First-principles data

r²SCAN-L run on MoNb3C2N2 (P4/mmm) finished: volume = 10.9 Å³ per atom